Task: estimate the DFT (LDA) result for the (11-20) As2CoNiSi2 surface (space group R3m) (6.1 Å film).
Answer: E_vac − E_F 4.93 eV

Task: estimate the DFT-PBE result for the (010) ordered W0.5Mo0.5 surface (space group Cmmm) (8.9 Å film).
Answer: mean density of states in a window of roughly ±0.2 eV centred on E_F 0.798 states/eV per atom

Q: What does DFT-PBEsol give for a neutral vacant oxygen site (next to 2 Hf and 1 Zr) in ordered Hf0.5Zr0.25Ti0.25O2 (space group Pm) (24-atom cell, from the pure elements)?
A: The E_form is 6.14 eV.

Task: estimate the r2SCAN+D3(BJ) result for a neutral vacant bromine site in PbFCl-type bismuth oxybromide (24-atom cell).
Answer: mean radial displacement of the defect's first coordination shell (positive outward) -0.009 Å and maximum atomic displacement in the host lattice 0.052 Å